At the transition-state theory on optB88-vdW//r2SCAN+rVV10 level, the reaction Mo(cht)(CO)3 → Mo(cht)(CO)3* (between the inhibitors; Mo(cht)(CO)3 = tricarbonyl(cycloheptatriene)molybdenum) at a full inhibitor layer of 3-hexyne (bound by hexyne → C6H9* + ½ H2; 3.4 per nm²), less one molecule per cell, on bare W(110) (1.48 nm² cell, gas at 10 Pa) (remark: not checked against measurements; from a constrained structure, not a true saddle; the top may be a constrained point on the way into the layer; with estimated vibrations) shows a log10(net TOF / s⁻¹) at 150 °C, without competing reactions of 0.8, a log10(net TOF / s⁻¹) at 250 °C, without competing reactions of -0.2 and a log10(net TOF / s⁻¹) at 350 °C, without competing reactions of -0.8.
At the r2SCAN+rVV10 level, the reaction MoO2(acac)2 → MoO(acac)2* + O* (MoO2(acac)2 = bis(acetylacetonato)dioxomolybdenum) on clean (111) facet of Pt (1.67 nm² supercell) (remark: an unconfirmed saddle; its electronic state is in doubt) shows a Bader charge of the reacting Pt atom at the transition state of -0.03 e, a Bader charge of the reacting Mo atom at the transition state of 2.38 e and a Bader charge of the reacting O atom at the transition state of -0.81 e.